Simulation summary

MACE-MPA-0 (machine-learned potential) run on rhombohedral La1 O1 P1 Zn1 (R-3m, No. 166), uniaxial [11-20] strain of -4.5% (remark: without LO-TO splitting) finished: highest Γ-point phonon frequency = 384 cm-1
DFT-HSE06 run on hexagonal K1 O2 Tl1 (P63/mmc, No. 194) finished: computed band gap = 2.11 eV